{"formula": "FeCo6Ni2", "case": "film, in (001) orientation,, about 10 Å thick (on the ordered crystal's own axes), with Mn for the outermost Co", "xc": "DFT-r2SCAN", "workfunction [eV]": 4.3}
{"formula": "Sc4Au2CuGa(11-20) surface", "sg": "R-3m, no. 166", "case": "11.7 Å film", "xc": "DFT-HSE06", "workfunction [eV]": 3.8}
{"formula": "Ti2Pt3Zn2(0001) surface", "sg": "R-3m, no. 166", "case": "19.9 Å film", "xc": "DFT-PBEsol", "workfunction [eV]": 4.5}
{"formula": "Mo2Pd3(001) surface", "sg": "I4/mmm, no. 139", "case": "9.9 Å film", "xc": "DFT-r2SCAN", "workfunction [eV]": 4.2}
{"formula": "HfZrCoAs(001) surface", "sg": "P21/m, no. 11", "case": "14.0 Å film", "xc": "mBEEF", "workfunction [eV]": 2.6}
{"formula": "Rb2MnCu2Te4(110) surface", "sg": "C2/m, no. 12", "case": "7.6 Å film", "xc": "DFT-PBEsol", "remark": "doubtful", "workfunction [eV]": 4.2}
{"formula": "PtCuAl4(001) surface", "sg": "C2/m, no. 12", "case": "14.1 Å film", "xc": "DFT-HSE06", "workfunction [eV]": 4.5}
{"formula": "CrIr", "sg": "P4/mmm", "case": "(110) surface, 16.8 Å film", "xc": "TASK", "remark": "doubtful: the run may have ended in a false, metastable or unconverged electronic or spin state", "workfunction [eV]": 4.4}
{"formula": "Mo5Ag", "sg": "P2/m", "case": "(100) surface, 5.3 Å film", "xc": "DFT-PBEsol", "workfunction [eV]": 4.2}
{"formula": "Ag2Zn3Ga2", "sg": "C2/m", "case": "(100) surface, 17.3 Å film", "xc": "r2SCAN+SOC", "workfunction [eV]": 4.3}
{"formula": "B19 WIr(110) surface", "case": "10.5 Å film", "xc": "vdW-DF-C09", "workfunction [eV]": 4.2}
{"formula": "MgSc2In", "sg": "Pmmm", "case": "(110) surface, 5.2 Å film", "xc": "DFT-PBEsol", "workfunction [eV]": 3.8}
{"formula": "MgNi5", "case": "film, in (010) orientation,, about 11 Å thick", "xc": "DFT-r2SCAN", "remark": "doubtful", "workfunction [eV]": 4.7}
{"formula": "Ta8Nb3(110) surface", "sg": "C2/m, no. 12", "case": "13.3 Å film", "xc": "DFT-HSE06", "workfunction [eV]": 4.1}
{"formula": "Ba2Sr6Ca(100) surface", "sg": "C2/m, no. 12", "case": "12.5 Å film", "xc": "r2SCAN+SOC", "workfunction [eV]": 2.5}
{"formula": "Mg4MnPd5(110) surface", "sg": "P4/mmm, no. 123", "case": "4.3 Å film", "xc": "r2SCAN+rVV10", "remark": "not the ground state", "workfunction [eV]": 4.0}